First-principles data

crystal; symmetry; case; functional; result
tetragonal rutile SnO2; -; point defect Y_Sn, charge state +1, spin S = 1, roughly C2v local symmetry; r²SCAN on HSE06 geometries; "net spin on all the O atoms 2.06 electrons; net spin on all the Sn atoms -0.04 electrons; net spin on all the Y atoms -0.01 electrons"
monoclinic ZrO2; P2_1/c; point defect Tc_Zr, charge state +2, total spin 1/2, approximate point group C1; PBEsol on HSE06 geometries; "net spin on all the O atoms 0.27 electrons; net spin on all the Tc atoms 0.70 electrons; net spin on all the Zr atoms 0.03 electrons"
rutile (TiO2); -; point defect Rh_Ti, spin-1/2 defect with charge 0, near-C_2h configuration; HSE06; "net spin on all the O atoms 0.35 electrons; net spin on all the Rh atoms 0.67 electrons; net spin on all the Ti atoms -0.02 electrons"